Within HSEsol, KRbTe₂ (Pmc2₁) is found to have a calculated band gap Eg of 1.54 eV.